DFT results

At the r2SCAN-D4/SMD//B3LYP-D4 level, the aqueous cleavage of the B-O bond of B(OH)2-OSi(OH)3 (a cluster model of borosilicate glass) by H3PO4 (1 further explicit water, etchant at 1 mol/L, associative path) (remark: this method missed its lab check) shows a ΔG of the reactant complex vs. separated reactants (25 °C) of -1.0 kJ mol⁻¹, a G(TS1) − G(separated reactants) for B–O formation at 25 °C of 34.4 kJ mol⁻¹, a ΔG_IM relative to the sum of the isolated reactants (adduct intermediate, T = 25 °C) of 29.7 kJ mol⁻¹, a G_rel of transition state 2 (H transfer and B–O bond rupture, 25 °C, zero at the isolated reactants) of 39.6 kJ mol⁻¹ and a Gibbs energy ΔG of the post-reactive complex relative to the reactants at infinite separation (25 °C) of 13.5 kJ mol⁻¹.
At the r²SCAN level, an O atom (neighbours Ga at 1.84 Å (which has 4 O), Zn at 1.87 Å (4 O), Ga at 1.93 Å (3 O); 2.63 Å from the defect) at an O vacancy holding one H (charge -1; as H on metal; the missing O was bonded to 2 Ga and 2 Zn; nearest metals Zn at 1.8 Å, Zn at 2.2 Å, Ga at 2.7 Å, Ga at 3.1 Å and Ga at 3.4 Å) in amorphous multicomponent oxide with In, Ga and Zn cations in a mole ratio of 1:3:6 (remark: such values missed their lab check; a learned potential made the glass; it may ionize in a larger cell; metals trap two of the electrons, and in HSE06 such forms are almost never as stable as charge +1) shows a ¹⁷O C_Q of 4.13 MHz and a quadrupolar asymmetry of 0.60.
According to r2SCAN+rVV10, GaAs(110) slab, initially bare, with H surface coverage of 11.8 atoms per square nanometre (1.35 nm² slab cell) (remark: a rebuilt layer, which a real surface needn't reach; this method missed its lab check on level shifts) has a surface-modification-induced change in vacuum level relative to the electrostatic potential at the slab center of 0.18 eV.
According to r2SCAN ΔSCF on r2SCAN+rVV10 geometries, a Si atom (in H5O3Si2; bonded to 3 H and Si) of the adsorbed product of the step O-SiH2(SiH3)* + O3 → O-SiH(SiH3)(OOOH)* (earlier: Si3H8 binds at O-H and loses SiH3 as SiH4) on α-cristobalite SiO2(101) with 4.9 single silanols per nm² (coverage 0.61 per nm²) (remark: not checked against measurements; the product may have lower forms) has a chemical shift ΔE_b of the silicon 2p3/2 binding energy relative to silicon bonded to 3 hydrogen atoms and to silicon in Si3H8 vapour of -0.46 eV, a Si 2p3/2 chemical shift in the initial-state approximation, referenced to silicon bonded to 3 H and one Si in the free Si3H8 molecule of 0.12 eV and a Si 2p3/2 final-state shift vs. Si with 3 H and one Si as nearest neighbors in Si3H8 vapor of -0.58 eV.